DFT results

PtCo<sub>3</sub>Ni in R3m, rhombohedral
functional: DFT-LDA
average DOS within approximately ±0.2 eV of the Fermi level: 1.196 states/eV per atom
spin polarization near the Fermi level: -69.72 %
max. atomic spin moment m<sub>s</sub>: 1.689 Bohr magnetons